First-principles data

## Sr$_{3}$P$_{14}$ (space group P2$_{1}$/c, no. 14), holes
HSE06 + spin-orbit coupling results
maximum power factor divided by relaxation time at 300 K: 13 ×10¹⁰ W/(m K² s)
maximum power factor divided by relaxation time at 600 K: 19 ×10¹⁰ W/(m K² s)
maximum power factor divided by relaxation time at 900 K: 22 ×10¹⁰ W/(m K² s)

## ordered ZnTe$_{0.5}$S$_{0.5}$ (space group P$\bar{4}$m2, no. 115), holes
HSE06 + spin-orbit coupling results
maximum power factor divided by relaxation time at 300 K with a Seebeck coefficient magnitude of at least 100 μV/K: 2.7 ×10¹⁰ W/(m K² s)

## CuGa$_{2}$AsS$_{2}$ (space group I$\bar{4}$m2, no. 119)
HSE06 + spin-orbit coupling results
electrical conductivity per relaxation time σ/τ of the undoped material at 600 K: 5.8e-05 ×10¹⁸ per Ω m s
electrical conductivity per relaxation time σ/τ of the undoped material at 900 K: 0.0048 ×10¹⁸ per Ω m s

## MgScInS$_{4}$ (space group Imma, no. 74), for T = 300 K
r²SCAN results
median mean free path of heat-carrying phonons: 140 nm
median group speed of heat-conducting phonon modes: 3.1 km s⁻¹
median τ$_{ph}$ (heat carriers): 39 ps

## Lu3AlO6 (space group Cmc21), at 600 K
r²SCAN results
frequency at which the normalised accumulated lattice thermal conductivity for 100 nm crystallites reaches 50%: 64 1/cm
frequency at which the normalised accumulated lattice thermal conductivity for 100 nm crystallites reaches 90%: 359 1/cm

## Ag$_{2}$Au$_{3}$ (space group I4/mmm, no. 139)
PBEsol + spin-orbit coupling results
a-axis resistivity at 300 K: 2.8 μΩ·cm
ρ (I ∥ c) at 300 K: 3.8 μΩ·cm

## Rb2ZnI4 (space group P21/m), holes
r²SCAN + spin-orbit coupling results
thermopower at 300 K for a doping level of 1e+18 cm⁻³: 534 uV/K
thermopower at 300 K for a doping level of 1e+19 cm⁻³: 338 uV/K
thermopower at 300 K for a doping level of 1e+20 cm⁻³: 162 uV/K
thermopower at 300 K for a doping level of 1e+21 cm⁻³: 60 uV/K

## AuGeAs (space group C2, no. 5), holes
HSE06 + spin-orbit coupling results
thermopower at 300 K for a doping level of 1e+18 cm⁻³: 428 uV/K
thermopower at 300 K for a doping level of 1e+19 cm⁻³: 240 uV/K
thermopower at 300 K for a doping level of 1e+20 cm⁻³: 96 uV/K
thermopower at 300 K for a doping level of 1e+21 cm⁻³: 40 uV/K